Computed values

crystal, system, theory, remark, quadrupole coupling C_Q of ¹¹⁵In [MHz]
amorphous InGaZnO₄ generated with a cooling rate of 3 K/ps, "In atom (bonded to 5 O; to 6 O without the defect; 2.35 Å from the defect) at an O vacancy (charge +2; the missing O was bonded to 3 In; nearest metals In at 2.2 Å, In at 2.3 Å, In at 2.4 Å, Zn at 2.8 Å and Ga at 3.4 Å)", LAK on r2SCAN geometries, "such values missed their lab check, which had only other elements; a learned potential made the glass; includes a lasting rearrangement of the glass", -157